Calculated properties

According to HSE06, ordered Sn0.4Si0.2Ge0.4 (space group R3m, no. 160) (remark: doubtful: it includes the strain energy of another functional's geometry) has a ΔHf of 0.1 eV atom⁻¹.